First-principles data

Compound & System & Method & Remark & ¹⁷⁷Hf Fermi contact hyperfine interaction [MHz] & ¹⁷⁷Hf anisotropic hyperfine parameter b (A∥ = a + 2b) [MHz] \\
\hline
baddeleyite-type hafnium(IV) oxide & (W$_\text{Hf}$ + La$_\text{Hf}$) complex, charge -2, spin 3/2, about C1 symmetry, nucleus: Hf with 7 O at 2.06 to 2.19 Å, 3.2 Å from the atom with the most spin & DD-PBE0 on HSE06 geometries & hardly checked against measurements for such a metal; the isotropic part lacks core polarization & 7.71 & -0.13 \\